DFT results

| formula | case | functional | remark | result |
|---|---|---|---|---|
| N_O in amorphous In-Zn oxide (In:Zn = 2:1) | at an O site originally bonded to Zn at 1.87 Å, In at 2.04 Å, Zn at 2.05 Å | HSE06 (relaxed in HSE06) | a learned potential made the glass; not checked against measurements, and a related check on crystals missed; the RPA puts such levels lower in energy; one site in one model | transition level below conduction band (+1/-1) 0.20 eV |
| gas-phase reaction SbMe2F → SbMe2 + F | - | CCSD(T)//PBE0-D3(BJ) | - | bond dissociation enthalpy at 298 K 451.7 kJ/mol |
| a-In-Ga-O (cation ratio In:Ga = 1:1) | In atom (bonded to 5 O; to 6 O without the defect; 3.77 Å from the defect) at an O vacancy holding one H (charge -1; as H on metal; the missing O was bonded to 1 In and 2 Ga; nearest metals In at 1.5 Å, Ga at 1.7 Å, Ga at 2.7 Å, Ga at 3.5 Å and In at 3.7 Å) | DFT-r2SCAN | such values missed their lab check, which had only other elements; a learned potential made the glass; metals trap two of the electrons, and in HSE06 such forms are almost never as stable as charge +1; the sign means little, as η is near 1 | quadrupole coupling C_Q of ¹¹⁵In -230 MHz; field-gradient asymmetry η 0.96 |
| polar orthorhombic (Pca21) Hf0.5Zr0.5O2 with Ge on 3.12% of the cation sites | stress-free, one quasi-random Zr16Hf15GeO64 cell, uniform polarization reversal through the tetragonal structure | DFT (LDA) | not checked against measurements | switching barrier 37.1 meV per formula unit; energy of the reversed state relative to the start, with the dopants left in place -0.1 meV per formula unit; spontaneous polarization (half the charge switched along c) 53.1 μC/cm² |